Computed values

Task: estimate the GW (G0W0@r2SCAN) result for ScHOSe [P21/m] (on the lattice of YHOSe).
Answer: calculated band gap Eg 3.15 eV